initially bare rutile TiO2(110), after replacing 5.2 O per nm² by S, simulation cell with a 1.15 nm² cross-section parallel to the surface; r2SCAN+rVV10 (remark: sensitive to the slab's thickness); vacuum level shift relative to the unmodified surface, referenced to the electrostatic potential deep in the slab: 0.50 eV
Ge(100)-(2×1), with one H on each dimer atom, after replacing 4.7 H per nm² by Cl, 1.28 nm² cell; RPBE//r2SCAN+rVV10 (remark: r2SCAN+rVV10 missed its lab check on level shifts); vacuum level shift relative to the unmodified surface, referenced to the electrostatic potential deep in the slab: 1.27 eV
initially bare GaAs(110), after adsorbing 5.9 Br per nm², 1.35 nm² cell; rev-vdW-DF2//r2SCAN+rVV10 (remark: a rebuilt layer, which a real surface needn't reach; r2SCAN+rVV10 missed its lab check on level shifts); vacuum level shift relative to the unmodified surface, referenced to the electrostatic potential deep in the slab: 1.09 eV
otherwise clean (10$\bar{1}$0) surface of wurtzite ZnO at an adsorbed hydrogen coverage of 6.0 atoms nm⁻², simulation cell with a 1.34 nm² cross-section parallel to the surface; r2SCAN+rVV10; vacuum level shift relative to the unmodified surface, referenced to the electrostatic potential deep in the slab: 0.40 eV
a rearranged form of α-cristobalite SiO2(101) with NH2, after replacing 1.2 NH2 per nm² by F, 1.63 nm² cell; rev-vdW-DF2//r2SCAN+rVV10 (remark: the surface is metastable, as it has a lower form); vacuum level shift relative to the unmodified surface, referenced to the electrostatic potential deep in the slab: 0.62 eV
originally adsorbate-free amorphous InGaZnO$_4$ following an uptake of 3.4 HF per nm², simulation cell with a 1.16 nm² cross-section parallel to the surface; HSE06//r2SCAN+rVV10 (remark: a rebuilt layer, which a real surface needn't reach; one patch of a glass that a learned potential made); vacuum level shift relative to the unmodified surface, referenced to the electrostatic potential deep in the slab: -0.12 eV
GaN(10-10), with one NH2 on each top Ga and one H on each top N, after replacing 2.0 NH2 per nm² by Br, 0.99 nm² cell; RPBE//r2SCAN+rVV10; vacuum level shift relative to the unmodified surface, referenced to the electrostatic potential deep in the slab: 0.83 eV
initially unpassivated silicon (111), 2×2 adatom model with rest atoms, after adsorbing 5.2 fluorine atoms per nm², simulation cell with a 1.53 nm² cross-section parallel to the surface; RPBE//r2SCAN+rVV10 (remark: a rebuilt layer, which a real surface needn't reach; r2SCAN+rVV10 missed its lab check on level shifts); vacuum level shift relative to the unmodified surface, referenced to the electrostatic potential deep in the slab: 0.82 eV
monolayer MoS2, after adsorbing 2.9 H per nm², 1.40 nm² cell; RPBE//r2SCAN+rVV10 (remark: a rebuilt layer, which a real surface needn't reach); vacuum level shift relative to the unmodified surface, referenced to the electrostatic potential deep in the slab: -0.39 eV
hydroxylated α-Al2O3(1-102), with 4.1 terminal OH and 4.1 bridging OH per nm², after replacing 8.2 OH per nm² by Cl, 1.22 nm² cell; rev-vdW-DF2//r2SCAN+rVV10 (remark: a rebuilt layer, which a real surface needn't reach; the starting surface has a lower form); vacuum level shift relative to the unmodified surface, referenced to the electrostatic potential deep in the slab: 1.82 eV
previously adsorbate-free (110) face of rutile-structure GeO$_2$ loaded with 1.9 HF per square nanometer, simulation cell with a 1.07 nm² cross-section parallel to the surface; rev-vdW-DF2//r2SCAN+rVV10 (remark: sensitive to the slab's thickness); vacuum level shift relative to the unmodified surface, referenced to the electrostatic potential deep in the slab: -0.21 eV
β-Si$_3$N$_4$(0001) (6.0 OH nm⁻², 6.0 NH nm⁻²) covered with 0.7 nm⁻² of adsorbed HCl, simulation cell with a 1.50 nm² cross-section parallel to the surface; RPBE//r2SCAN+rVV10 (remark: the starting surface has a lower form); vacuum level shift relative to the unmodified surface, referenced to the electrostatic potential deep in the slab: 0.44 eV
4H-SiC(000-1), with one H on each top C atom, after replacing 3.1 H per nm² by I, 0.98 nm² cell; rev-vdW-DF2//r2SCAN+rVV10 (remark: on the hexagonally stacked one of this polytype's two terraces; r2SCAN+rVV10 missed its lab check on level shifts); vacuum level shift relative to the unmodified surface, referenced to the electrostatic potential deep in the slab: 0.98 eV
initially clean InP(110) after adsorption of 10.9 H atoms per nm², simulation cell with a 1.47 nm² cross-section parallel to the surface; r2SCAN+rVV10 (remark: a rebuilt layer, which a real surface needn't reach; this method missed its lab check on level shifts); vacuum level shift relative to the unmodified surface, referenced to the electrostatic potential deep in the slab: -0.72 eV